[TASK on r2SCAN geometries] 4H-SiC (P63mc) at a substitutional Ga doping level of 7.6×10²⁰/cm³ (1.56% of C lattice sites), periodic array of neutral dopants, site beside 4 Si (hexagonal), at the undoped r2SCAN lattice, site symmetry 3m, no spin-orbit coupling (remark: not checked against measurements; another form is close in energy, and other methods may prefer it): computed mean energy of the lowest minority-spin impurity band in the gap (above the valence band edge) = 0.92 eV, computed bottom of the lowest minority-spin impurity band in the gap (above the valence band edge) = 0.88 eV, computed top of the lowest minority-spin impurity band in the gap (above the valence band edge) = 0.94 eV, filling of the lowest minority-spin impurity band in the gap = 100 %, share on Ga of the lowest minority-spin impurity band in the gap = 30 %, share on Ga's neighbors of the lowest minority-spin impurity band in the gap = 25 %
[HSE06 on r2SCAN geometries] heavily cadmium-doped GaN (P63mc, 2.78% of the gallium replaced, 1.2×10²¹ dopant atoms/cm³), periodic array of neutral dopants, at the undoped r2SCAN lattice, no spin-orbit coupling (remark: not checked against measurements; its carriers are neither clearly free nor bound; the valence band edge is ill-defined): computed mean energy of the lowest minority-spin impurity band in the gap (above the valence band edge) = 0.060 eV, computed bottom of the lowest minority-spin impurity band in the gap (above the valence band edge) = -0.11 eV, computed top of the lowest minority-spin impurity band in the gap (above the valence band edge) = 0.57 eV, filling of the lowest minority-spin impurity band in the gap = 75 %, share on Cd of the lowest minority-spin impurity band in the gap = 10 %, share on Cd's neighbors of the lowest minority-spin impurity band in the gap = 38 %
[TASK on r2SCAN geometries] heavily germanium-doped GaN (P63mc, 6.25% of the nitrogen replaced, 2.7×10²¹ dopant atoms/cm³), periodic array of neutral dopants, at the undoped r2SCAN lattice, no spin-orbit coupling (remark: not checked against measurements; the valence band edge is ill-defined): computed mean energy of the lowest minority-spin impurity band in the gap (above the valence band edge) = 0.35 eV, computed bottom of the lowest minority-spin impurity band in the gap (above the valence band edge) = -0.27 eV, computed top of the lowest minority-spin impurity band in the gap (above the valence band edge) = 0.77 eV, filling of the lowest minority-spin impurity band in the gap = 100 %, share on Ge of the lowest minority-spin impurity band in the gap = 30 %, share on Ge's neighbors of the lowest minority-spin impurity band in the gap = 31 %
[LAK on r2SCAN geometries] heavily Ge-doped GaN (P6₃mc) at a doping level of 6.1×10²⁰ cm⁻³ (1.39% of N replaced), periodic array of neutral dopants, at the undoped r2SCAN lattice, no spin-orbit coupling (remark: not checked against measurements): computed mean energy of the lowest minority-spin impurity band in the gap (above the valence band edge) = 0.88 eV, computed bottom of the lowest minority-spin impurity band in the gap (above the valence band edge) = 0.84 eV, computed top of the lowest minority-spin impurity band in the gap (above the valence band edge) = 0.90 eV, filling of the lowest minority-spin impurity band in the gap = 100 %, share on Ge of the lowest minority-spin impurity band in the gap = 29 %, share on Ge's neighbors of the lowest minority-spin impurity band in the gap = 24 %
[r2SCAN] 4H-SiC (P63mc) at a substitutional N doping level of 7.6×10²⁰/cm³ (1.56% of Si lattice sites), periodic array of neutral dopants, site beside 4 C (quasi-cubic), at the undoped r2SCAN lattice, site symmetry m, no spin-orbit coupling (remark: not checked against measurements; another form is close in energy, and other methods may prefer it): computed mean energy of the lowest minority-spin impurity band in the gap (above the valence band edge) = 0.21 eV, computed bottom of the lowest minority-spin impurity band in the gap (above the valence band edge) = 0.07 eV, computed top of the lowest minority-spin impurity band in the gap (above the valence band edge) = 0.38 eV, filling of the lowest minority-spin impurity band in the gap = 100 %, share on N of the lowest minority-spin impurity band in the gap = 19 %, share on N's neighbors of the lowest minority-spin impurity band in the gap = 25 %
[r2SCAN] Ga-doped 4H-SiC (P6₃mc, 1.0×10²¹ cm⁻³, 2.08% of C sites substituted), periodic array of neutral dopants, site beside 4 Si (hexagonal), at the undoped r2SCAN lattice, site symmetry 3m, no spin-orbit coupling (remark: not checked against measurements; another form is close in energy, and other methods may prefer it; the valence band edge is ill-defined): computed mean energy of the lowest minority-spin impurity band in the gap (above the valence band edge) = 0.70 eV, computed bottom of the lowest minority-spin impurity band in the gap (above the valence band edge) = 0.68 eV, computed top of the lowest minority-spin impurity band in the gap (above the valence band edge) = 0.72 eV, filling of the lowest minority-spin impurity band in the gap = 100 %, share on Ga of the lowest minority-spin impurity band in the gap = 30 %, share on Ga's neighbors of the lowest minority-spin impurity band in the gap = 25 %
[TASK on r2SCAN geometries] 3C polytype of SiC (F-43m) in which aluminum substitutes for 1.56% of the carbon atoms (7.6×10²⁰ dopants per cm³), periodic array of neutral dopants, at the undoped r2SCAN lattice, no spin-orbit coupling (remark: not checked against measurements): computed mean energy of the lowest minority-spin impurity band in the gap (above the valence band edge) = 1.24 eV, computed bottom of the lowest minority-spin impurity band in the gap (above the valence band edge) = 1.08 eV, computed top of the lowest minority-spin impurity band in the gap (above the valence band edge) = 1.71 eV, filling of the lowest minority-spin impurity band in the gap = 96 %, share on Al of the lowest minority-spin impurity band in the gap = 20 %, share on Al's neighbors of the lowest minority-spin impurity band in the gap = 33 %
[LAK on r2SCAN geometries] Ga-substituted 3C-SiC (F-43m) at a doping level of 1.8×10²¹ atoms/cm³ (3.7% of C lattice positions), periodic array of neutral dopants, at the undoped r2SCAN lattice, no spin-orbit coupling (remark: not checked against measurements; the valence band edge is ill-defined): computed mean energy of the lowest minority-spin impurity band in the gap (above the valence band edge) = 0.75 eV, computed bottom of the lowest minority-spin impurity band in the gap (above the valence band edge) = 0.31 eV, computed top of the lowest minority-spin impurity band in the gap (above the valence band edge) = 1.81 eV, filling of the lowest minority-spin impurity band in the gap = 95 %, share on Ga of the lowest minority-spin impurity band in the gap = 33 %, share on Ga's neighbors of the lowest minority-spin impurity band in the gap = 30 %
[TASK on r2SCAN geometries] In-substituted 3C-SiC (F-43m) at a doping level of 1.8×10²¹ atoms/cm³ (3.7% of C lattice positions), periodic array of neutral dopants, at the undoped r2SCAN lattice, no spin-orbit coupling (remark: not checked against measurements): computed mean energy of the lowest minority-spin impurity band in the gap (above the valence band edge) = 1.51 eV, computed bottom of the lowest minority-spin impurity band in the gap (above the valence band edge) = 1.06 eV, computed top of the lowest minority-spin impurity band in the gap (above the valence band edge) = 2.59 eV, filling of the lowest minority-spin impurity band in the gap = 95 %, share on In of the lowest minority-spin impurity band in the gap = 34 %, share on In's neighbors of the lowest minority-spin impurity band in the gap = 29 %
[HSE06 on r2SCAN geometries] 3C-SiC (F-43m) with Ga on 3.12% of the C sites (1.5×10²¹ cm⁻³), periodic array of neutral dopants, at the undoped r2SCAN lattice, no spin-orbit coupling (remark: not checked against measurements; the valence band edge is ill-defined): computed mean energy of the lowest minority-spin impurity band in the gap (above the valence band edge) = 0.91 eV, computed bottom of the lowest minority-spin impurity band in the gap (above the valence band edge) = 0.89 eV, computed top of the lowest minority-spin impurity band in the gap (above the valence band edge) = 1.56 eV, filling of the lowest minority-spin impurity band in the gap = 100 %, share on Ga of the lowest minority-spin impurity band in the gap = 32 %, share on Ga's neighbors of the lowest minority-spin impurity band in the gap = 28 %
[LAK on r2SCAN geometries] heavily silicon-doped GaN (P63mc, 2.78% of the nitrogen replaced, 1.2×10²¹ dopant atoms/cm³), periodic array of neutral dopants, at the undoped r2SCAN lattice, no spin-orbit coupling (remark: not checked against measurements; the valence band edge is ill-defined): computed mean energy of the lowest minority-spin impurity band in the gap (above the valence band edge) = 0.80 eV, computed bottom of the lowest minority-spin impurity band in the gap (above the valence band edge) = 0.60 eV, computed top of the lowest minority-spin impurity band in the gap (above the valence band edge) = 1.42 eV, filling of the lowest minority-spin impurity band in the gap = 94 %, share on Si of the lowest minority-spin impurity band in the gap = 23 %, share on Si's neighbors of the lowest minority-spin impurity band in the gap = 29 %
[r2SCAN] Al-doped 4H-SiC (P6₃mc, 1.3×10²¹ cm⁻³, 2.78% of C sites substituted), periodic array of neutral dopants, site beside 4 Si (quasi-cubic), at the undoped r2SCAN lattice, site symmetry 3m, no spin-orbit coupling (remark: not checked against measurements; another form is close in energy, and other methods may prefer it): computed mean energy of the lowest minority-spin impurity band in the gap (above the valence band edge) = 1.03 eV, computed bottom of the lowest minority-spin impurity band in the gap (above the valence band edge) = 0.86 eV, computed top of the lowest minority-spin impurity band in the gap (above the valence band edge) = 1.22 eV, filling of the lowest minority-spin impurity band in the gap = 100 %, share on Al of the lowest minority-spin impurity band in the gap = 22 %, share on Al's neighbors of the lowest minority-spin impurity band in the gap = 34 %
[HSE06 on r2SCAN geometries] 4H-SiC (P63mc) with N on 2.08% of the Si sites (1.0×10²¹ cm⁻³), periodic array of neutral dopants, site beside 4 C (hexagonal), at the undoped r2SCAN lattice, site symmetry 3m, no spin-orbit coupling (remark: not checked against measurements; another form is close in energy, and other methods may prefer it): computed mean energy of the lowest minority-spin impurity band in the gap (above the valence band edge) = 0.31 eV, computed bottom of the lowest minority-spin impurity band in the gap (above the valence band edge) = 0.29 eV, computed top of the lowest minority-spin impurity band in the gap (above the valence band edge) = 0.51 eV, filling of the lowest minority-spin impurity band in the gap = 100 %, share on N of the lowest minority-spin impurity band in the gap = 22 %, share on N's neighbors of the lowest minority-spin impurity band in the gap = 25 %